Computed values

Crystal, Space group, System, Functional, Remark, V/N [A^3/atom]
(BixCr1−x)2S3 (x = 0.875), P1, random solid solution, r2SCAN+rVV10, "The cell didn't keep the structure that is given, since its atoms moved up to 1.4 Å from their sites, so its values are those of a distorted form", 25
La8Cu7O19, C2/c, -, r²SCAN, -, 13
ZrAu3, Pmmn, -, r²SCAN, -, 18
Fe(SO4)2, C2/m, -, r2SCAN+rVV10, -, 12
HgSbAs, C2/m, -, r2SCAN+rVV10, -, 27
NiPdF6, R-3, -, r2SCAN+U, -, 12
AgAlS1.792Se0.208, I-42d, random alloy, r²SCAN, -, 22
TaxY1−xB2 (x = 0.25), P6/mmm, random solid solution, r²SCAN, -, 11